K5Cu3Hf4O12 [P-62m] by HSEsol -> theoretical least direct gap 3.71 eV, theoretical band gap with spin-orbit coupling 3.59 eV, density 6.20 g/cm³, energy above competing phases 18 meV/atom
silicon ditelluride [Ibam] by HSE06 hybrid DFT -> theoretical least direct gap 1.15 eV, theoretical band gap with spin-orbit coupling 1.05 eV
MgNi2Bi [Fm-3m] by r2SCAN meta-GGA -> formation energy 0.05 eV per atom
In3Al3SiS8 [P222] by DFT (PBEsol) -> volume 23.0 Å³ per atom
TlInP2 [P-4m2] by r2SCAN+rVV10 -> formation energy -0.09 eV per atom
Zn2GaSbN4 [Pmn21] by r2SCAN meta-GGA -> formation energy -0.15 eV per atom
Sc4ZrN4 [C2/m], interstitial H by r2SCAN meta-GGA -> binding energy of one added H atom 0.88 eV, volume that one added H atom takes up -0.6 Å³, change of the cell's net moment with one H atom added 0.00 μB
Ta3NbN4 [P-6m2] by r2SCAN meta-GGA -> states at Fermi level 0.035 per eV per atom
Ca4CuAsS3 [P63/mmc] by r2SCANh -> net magnetic moment 0.00 μB per atom
Na2SeS4 [P21/c], (001) surface by HSE06, as a correction to r2SCAN+rVV10 -> ionisation energy by HSE06 at the most stable face 5.64 eV, electron affinity by HSE06 3.48 eV
Zr6CuAu2 [Fmmm] by DFT (PBEsol) -> shear modulus 45 GPa, Young's modulus 120 GPa
MgZnS2 [Pna21] by DD-RSH-CAM with spin-orbit coupling -> theoretical excess of the least direct gap over the band gap by DD-RSH-CAM 0.00 eV